DFT results

formula & symmetry & case & functional & remark & net spin moment [μB per atom] \\
\hline
CsTiTe$_2$(001) surface & No. 15 & d$_{slab}$ = 5.9 Å & r2SCAN+D3(BJ) & - & 0.25 \\
FrRuF$_6$(11$\bar{2}$0) surface & No. 166 & d$_{slab}$ = 8.1 Å & r2SCAN & - & 0.38 \\
NbCo3NiAg & R3m & - & rMGGAC & - & 0.64 \\
TaNbMnRu$_3$ & No. 139 & - & PBEsol & - & 0.73 \\
Ni$_3$In(100) surface & No. 139 & d$_{slab}$ = 3.8 Å & PBEsol & - & 0.28 \\
Mn$_4$Fe$_2$PtNi$_3$ & No. 99 & - & PBEsol & - & 1.38 \\
RbHoS$_2$(11$\bar{2}$0) surface & No. 166 & d$_{slab}$ = 6.0 Å & r2SCAN & not the ground state & 1.00 \\
V$_4$Fe$_5$Ga(110) surface & No. 123 & d$_{slab}$ = 6.0 Å & r2SCAN & doubtful & 0.32 \\
FePt$_2$(10$\bar{1}$0) surface & No. 189 & d$_{slab}$ = 12.7 Å & r2SCAN & - & 1.37 \\
CrMn$_2$Ni(110) surface & No. 123 & d$_{slab}$ = 4.1 Å & r2SCAN & doubtful & 1.09 \\
ZrCo$_2$As$_2$(100) surface & No. 129 & d$_{slab}$ = 7.9 Å & PBEsol & - & 0.07 \\
VZnGa$_2$ & - & (100) film, thickness ~9 Å, Mo replacing the outermost V atoms & PBEsol & - & 0.01 \\
Eu & No. 194 & - & r2SCAN & - & 8.06 \\
Y$_2$FeAl$_6$ & No. 225 & - & r2SCAN & doubtful & 0.21 \\
Fe$_3$PtNi$_2$(110) surface & No. 123 & d$_{slab}$ = 7.3 Å & HSE06 & - & 1.98 \\
Rb$_2$RuI$_6$(111) surface & No. 225 & d$_{slab}$ = 6.4 Å & HISS & - & 0.22 \\
FeCo3 & I4/mmm & (100) surface, 3.5 Å film & LDA & - & 2.07 \\
MnFeCo$_4$Pd$_2$Ni$_8$ & No. 69 & - & r2SCAN & - & 1.25 \\
NbVO$_4$ & No. 26 & - & r2SCAN & - & 0.33 \\
MoCo$_5$ & No. 189 & - & LDA & - & 0.59 \\
Co$_2$Si & No. 62 & - & HSE06 & doubtful: the cells may be in different spin or electronic states, so their differences needn't come from the stated change & 0.61 \\
FeCo$_2$(11$\bar{2}$0) surface & No. 164 & d$_{slab}$ = 7.9 Å & PBEsol & - & 2.09 \\
MnCo$_5$(110) surface & No. 123 & d$_{slab}$ = 10.3 Å & HSE06 & doubtful & 2.19 \\
Ir$_2$CoZn(110) surface & No. 99 & d$_{slab}$ = 3.8 Å & PBEsol & - & 0.63 \\